First-principles data

an interstitial O2 molecule in amorphous InGaZnO4 (cooled at 270 K/ps), charge 0, as a triplet O2 molecule, with O bonded to In at 2.57 Å, and O bonded to no metal by r2SCAN (remark: a learned potential made the glass) => internuclear separation of the bonded O–O pair 1.208 Å, highest harmonic vibrational frequency of the defect atoms (host fixed) 1555 cm-1, average Bader effective charge of the O in question -0.04 e